isolated Ni adatom at the B-type step (triangular microfacet) on Ru(0001); RPBE; energy at the step's foot relative to the terrace: -0.458 eV
isolated Zr adatom at the B-type step (triangular microfacet) on Ti(0001); RPBE; energy at the step's foot relative to the terrace: -0.893 eV
single adatom of Al at a step of type A (square microfacet) on Au(111); RPBE (remark: a lower site may have been missed; the adatom is metastable, as it's lower once it enters or rearranges the surface); energy at the step's foot relative to the terrace: -0.863 eV
isolated Mg adatom at the B-type step (triangular microfacet) on Rh(111); GGA-PBEsol; energy at the step's foot relative to the terrace: -0.655 eV
single adatom of W at a step of type A (square microfacet) on Ir(111); r²SCAN+rVV10; energy at the step's foot relative to the terrace: -1.712 eV
a single Zr adatom at a B step (with a triangular microfacet) of Hf(0001); GGA-PBEsol; energy at the step's foot relative to the terrace: -1.197 eV
a single Mo adatom at a B step (with a triangular microfacet) of Mg(0001); RPBE (remark: the adatom is metastable, as it's lower once it enters or rearranges the surface; functionals disagree on its spin); energy at the step's foot relative to the terrace: -0.824 eV
single adatom of Ti at a step of type A (square microfacet) on Pd(111); r²SCAN+rVV10 (remark: the adatom is metastable, as it's lower once it enters or rearranges the surface; the slab's magnetism may be an artefact); energy at the step's foot relative to the terrace: -1.157 eV